First-principles data

zinc blende gallium nitride by PBEsol => calculated Eg (direct) 1.504 eV; vs experiment: band gap 3.3 eV (cubic)
rhombohedral zinc metastannate [R3c, rhombohedral], (0001) in-plane biaxial strain of +3% by PBE+D3(BJ) => calculated Eg (direct) 0.844 eV; vs experiment: unstrained ZnSnO3 (R3c): band gap 3.4 eV